First-principles data

At the HSE06 hybrid DFT level, a Si dangling bond (backed by three O) with added Cl near the interface of SiO2 on Si0.75Ge0.25(001) strained to Si (at a depth of 3.6 Å in amorphous SiO2 from interface 2) (remark: one site in one model; shallow levels aren't counted; a lower structure may be missing) shows a stable charge across the gap of Si0.75Ge0.25 of 0.00 e.